First-principles data

LAK on r²SCAN geometries gives an H atom (neighbours Zn at 1.71 Å (which has 3 O), Zn at 1.74 Å (3 O), Zn at 2.03 Å (3 O); nearest O at 2.66 and 2.83 Å) at an O vacancy holding two H (charge +2; as one H on metal and a hydroxyl; the missing O was bonded to 4 Zn; nearest metals Zn at 1.9 Å, Zn at 1.9 Å, Zn at 2.0 Å, Zn at 2.0 Å and Ga at 3.6 Å) in a-In–Ga–Zn–O with cation ratio In:Ga:Zn = 5:1:6 (remark: such values missed their lab check, which had only other elements; a learned potential made the glass; the sign means little, as η is near 1) a quadrupole coupling C_Q of ²H of 0.041 MHz and a field-gradient asymmetry η of 0.96.
HSE06 ΔSCF predicts that an Al atom (bonded to 4 O at 1.68 to 1.87 Å; 3.0 Å from the defect's centre; 1.9 Å into the amorphous Al2O3 from the interface) at an O vacancy with added S (charge +6; 0.9 Å into the amorphous InGaZnO4 from the interface) in a stack of amorphous Al2O3 on amorphous InGaZnO4 (remark: atoms' shifts narrowly missed their lab check; one small model of the interface; includes a wider rearrangement of the stack; an unsure alignment; atoms move off their sites; the frozen core made Al's shifts 12% off in test molecules) has a core-level Al 2p binding-energy shift (relative to the mean line inside the amorphous Al2O3 without the defect) of 1.43 eV.